β-Lu<sub>2</sub>Si<sub>2</sub>O<sub>7</sub> (110)/cubic Ar (111) junction by r2SCAN+rVV10 with HSE06 band edges -> hole barrier from the film into the substrate 2.73 eV, electron barrier from the substrate into the film -0.961 eV
P42/mnm IrO2(110) on Fm-3m TaN(100) by r2SCAN+rVV10 -> work of separation 4.11 J m⁻², shortest interatomic distance across the interface 1.99 Å, work function difference (film minus the substrate) 2.87 eV
rock-salt NaH (100) with a hexagonal Tb (10-11) overlayer by r2SCAN+rVV10 with HSE06 band edges (remark: this method failed a lab check: a barrier's change between two metals on one substrate; 4f levels left out) -> φ<sub>Bn</sub> 0.869 eV, φ<sub>Bp</sub> 4.03 eV
tetragonal AgLaOS (001) covered by tetragonal TiGa<sub>3</sub> (001) by r2SCAN+rVV10 -> shortest interatomic distance across the interface 2.57 Å, interface dipole Δ -0.572 eV
hexagonal LiO (11-20)/cubic Lu<sub>2</sub>O<sub>3</sub> (110) junction by r2SCAN+rVV10 with HSE06 band edges -> hole barrier from the film into the substrate 0.0879 eV, electron barrier from the substrate into the film -1.27 eV
In0.25Ga0.75As/In0.1875Al0.3125Ga0.5As on In0.25Al0.75As(001) by HSE06+SOC -> electron barrier from the first layer into the second layer 0.387 eV, hole barrier from the first layer into the second layer 0.168 eV, calculated bandgap of the first layer 0.860 eV, calculated bandgap of the second layer 1.42 eV
GaN with an a-Al<sub>0.8</sub>Ti<sub>0.2</sub>O<sub>1.6</sub> overlayer by dielectric-dependent PBE0 (remark: a learned potential made the glass) -> calculated E<sub>g</sub> of the dielectric 6.31 eV
Pm-3m LuMg(100) on I4/mmm Ba2SnO4(001) by r2SCAN+rVV10 (remark: this method failed a lab check: work of separation) -> work of separation 1.32 J m⁻²
rhombohedral AlF<sub>3</sub> (0001) with a hexagonal Nb<sub>2</sub>GaC (0001) overlayer by r2SCAN+rVV10 with HSE06 band edges (remark: this method failed a lab check: a barrier's change between two metals on one substrate) -> φ<sub>Bn</sub> 2.97 eV, φ<sub>Bp</sub> 7.78 eV
rhombohedral Sb<sub>2</sub>TeSe<sub>2</sub> (0001) covered by trigonal Zr<sub>5</sub>Te<sub>6</sub> (11-20) by r2SCAN+rVV10 (remark: this method failed a lab check: work of separation) -> work of separation 0.789 J m⁻²
PtTeS on WSe2 by r2SCAN+rVV10 with HSE06 band edges (remark: unreliable, as it has next to no gap; this method failed a lab check: barrier for holes) -> hole barrier from the bottom layer into the top layer 1.05 eV
ordered NiGe<sub>0.125</sub>Si<sub>0.875</sub> (P-1, #2) by r²SCAN -> crystal density 6.35 g/cm³, energy relative to competing phases 12 meV atom⁻¹, cohesive energy (E<sub>coh</sub>) 5.06 eV per atom, N(E<sub>F</sub>) 0.26 per eV per atom